First-principles data

* Mg4AsBr3Cl2 (P-62m): DFT-LDA energy relative to the composition-weighted average of Mg4AsCl5 and Mg4AsBr5 in their P-62m forms -9.468 meV/atom, hole conductivity effective mass (directional harmonic mean) 2.801 m0, G_Hill 10.38 GPa, Young's modulus (Voigt–Reuss–Hill average) 28.60 GPa, elastic constant C11 53.29 GPa, elastic constant C12 47.43 GPa